Calculated properties

We ran r2SCAN on a neutral Y vacancy defect (Vac_Y) (site 1 of 5) in La3Y12Sc [P4/mmm] (32-atom cell, from the pure elements) and found that its formation energy is 1.75 eV.
We ran PET-OMAD-S (machine-learned potential) on a neutral P-on-Cu antisite defect (P_Cu) (site 2 of 2) in Zr2Cu2GeSiP2 [P-4m2] (32-atom cell, from the pure elements) and found that its formation energy is 2.34 eV.
We ran HSE06 on a neutral Ba-on-Si antisite defect (Ba_Si) in trigonal barium silicide (54-atom cell, Si-rich) (remark: doubtful: it includes the strain energy of another functional's geometry) and found that its formation energy is 4.36 eV.
When a neutral Hf vacancy in Y2HfN3 [I4/mmm] (30-atom cell, from the pure elements) is calculated with MS-PBEl (remark: doubtful: it includes the strain energy of another functional's geometry), the formation energy is 2.81 eV.
When a neutral H vacancy defect (Vac_H) (site 2 of 2) in Cs2PdH4 [P4_2/mnm] (28-atom cell, from the pure elements) is calculated with r2SCAN, the formation energy is 1.18 eV.
When a neutral Sb vacancy defect (Vac_Sb) in a sheet of SbTeCl (36-atom cell, from the pure elements) is calculated with PET-OMat-S (machine-learned potential), the formation energy is 1.64 eV.
When a neutral Mo vacancy (site 1 of 2) in NbMo2ReS8 [Pmm2] (24-atom cell, from the pure elements) is calculated with PET-OMAD-S (machine-learned potential) (remark: doubtful: it includes the strain energy of another functional's geometry), the formation energy is 4.79 eV.
When a neutral Bi vacancy defect (Vac_Bi) in NaFe2BiO6 [R3] (40-atom cell, from the pure elements) is calculated with PBEsol, the formation energy is 3.89 eV.
When a neutral Cu vacancy in ScTiCu4Al2 [Fddd] (32-atom cell, from the pure elements) is calculated with r2SCAN, the formation energy is 0.90 eV.
When a neutral Ta vacancy defect (Vac_Ta) (next to 4 S and 2 Se) in Ta3MoS6Se2 [Imm2] (24-atom cell, from the pure elements) is calculated with LDA (remark: doubtful: it includes the strain energy of another functional's geometry), the formation energy is 6.33 eV.
When a neutral S vacancy defect (Vac_S) in Mn2SCl2 [C2/m] (30-atom cell, from the pure elements) is calculated with HSE06 (remark: doubtful: it includes the strain energy of another functional's geometry), the formation energy is 4.05 eV.
When a neutral Sb vacancy defect (Vac_Sb) (site 2 of 2) in In7P2As2Sb3 [I-4m2] (28-atom cell, from the pure elements) is calculated with optB88-vdW (remark: doubtful: it includes the strain energy of another functional's geometry), the formation energy is 1.59 eV.
We ran PBEsol on neutral H in an interstitial position (H_i) in MoRuIrO6 [P3m1] (36-atom cell, from the pure elements) and found that its formation energy is 0.89 eV.
We ran r2SCAN+rVV10 on a neutral Sb-on-Co antisite defect (Sb_Co) (8-fold site) in Nb4Co5Sb5 [I-4] (28-atom cell, from the pure elements) (remark: doubtful: it includes the strain energy of another functional's geometry) and found that its formation energy is 6.39 eV.
We ran r2SCAN on the neutral S self-interstitial (S_i) in Be2Zn3SSe4 [Cm] (30-atom cell, from the pure elements) and found that its formation energy is 1.48 eV.
We ran PBEsol on a neutral Co vacancy defect (Vac_Co) (site 3 of 3) in TaMoCo5Al [Amm2] (32-atom cell, from the pure elements) and found that its formation energy is 1.22 eV.